formula & space group & case & method & result \\
\hline
CaRu2P2 & No. 139 & constrained to the CaCo2P2 lattice & HSE06 & calculated energy gap 0.00 eV \\
Sc2O2Se & No. 164 & uniaxial [0001] strain of -3% & r2SCAN & a-axis length 3.621 angstrom; unit-cell parameter c 6.269 angstrom; theoretical density 4.686 g/cm^3; average nearest-neighbor distance 2.226 angstrom; distance from oxygen to the closest atom in its first coordination shell 2.086 angstrom; largest O–ligand distance in the first coordination shell 2.147 angstrom \\